DFT results

CH3I on N-terminated ε-TaN(10-11)
functional: rev-vdW-DF2
ΔZPE of adsorption: 0 eV
net charge of the adsorbed species by Bader analysis: -0.16 e
ΔΦ upon adsorption (1 adsorbate per 1.12 nm²): -0.48 eV
maximum harmonic vibrational wavenumber of the adsorbate: 3109 cm^-1

LaF3(s) in P-3c1, etch reaction LaF3(s) + 2 PMe3(g) → LaF3(PMe3)2(g)
functional: ωB97M-V//r2SCAN+rVV10
remark: only r2SCAN+rVV10 has a lab check's verdict
ΔE_overall per atom removed: 3.16 eV

gaseous MoOClBr, name: bromochlorooxomolybdenum
functional: PBE0-D3(BJ)//ωB97X-D3(BJ)
remark: the singlet is spin-contaminated, so the true gap is probably about twice this
E(singlet) − E(triplet): 0.29 eV

non-crystalline Si3N4 with 4.3 surface NH2 and 4.3 surface NH per square nanometer, reaction N-H* + MoO2Cl2 → N-MoO2Cl* + HCl at a full inhibitor layer of phenol (bound by phenol → C6H5O* + H*; 1.7 per nm²), 1.16 nm² cell, gas at 10 Pa
functional: transition-state theory on HSE06-D3(BJ)//r2SCAN+rVV10
remark: not checked against measurements; its edge-sharing tetrahedra may be unusually reactive; one patch of a glass that a learned potential made; the slab has a lower form; with estimated vibrations
log10 of net reaction events per site per second at 250 °C, disregarding competing reactions: 1.2
log10 of net reaction events per site per second at 400 °C, disregarding competing reactions: 2.2
log10 of net reaction events per site per second at 550 °C, disregarding competing reactions: 1.8

amorphous InGaZnO4 of low density (4.75 g/cm³), Ga atom (bonded to 4 O; 3.96 Å from the defect) at an O vacancy holding one H (charge -1; as H on metal; the missing O was bonded to 1 In and 2 Ga; nearest metals Ga at 1.6 Å, Ga at 1.8 Å, In at 2.3 Å, Zn at 3.2 Å and Zn at 3.2 Å)
functional: LAK on r2SCAN geometries
remark: such values missed their lab check; a learned potential made the glass; metals trap two of the electrons, and in HSE06 such forms are almost never as stable as charge +1
⁷¹Ga quadrupole coupling C_Q (eQV_zz/h): 14.9 MHz

AuCu3 in Pm-3m, no. 221, complex stacking fault on (111), with a shift of 1/6[11-2]
functional: r²SCAN
remark: rough
expansion normal to the fault plane: 0.04 Å

the gas-phase reaction InCl2(OtBu) → InCl2 + OtBu
functional: PBE0-D3(BJ)
remark: not checked against measurements
bond dissociation enthalpy at 298 K: 275.9 kJ mol⁻¹
entropy change of the reaction at 298 K and 1 bar: 184 J/(mol K)

amorphous HfO2 surface with an OH density of 6.7 nm⁻², reaction O-[C4H12NSi]* + HfCp2Me2 → O-Hf(C5H5)2Me* + [C4H12NSi]Me (HfCp2Me2 = bis(cyclopentadienyl)dimethylhafnium) at a full inhibitor layer of bis(dimethylamino)dimethylsilane (bound by SiMe2(NMe2)2 + H* → SiC4H12N* + C2H7N; 1.7 per nm²), less one molecule per cell,, 1.19 nm² cell
functional: rev-vdW-DF2//r2SCAN+rVV10
remark: not checked against measurements; one patch of a glass that a learned potential made; other bonds change too
reaction energy to the adsorbed products, relative to the separated reactants: -0.84 eV
ΔE_rxn (separated reactants → separated products): -0.19 eV